OZn (P6_3mc, no. 186) (hexagonal wurtzite, hydrostatic expansion) was studied in r2SCAN (remark: not checked against measurements; the crystal gives way abruptly), where its ideal hydrostatic tensile strength (first maximum of the true stress) equals 22.9 GPa and its nominal mean linear strain at the stress peak equals 10.2 %.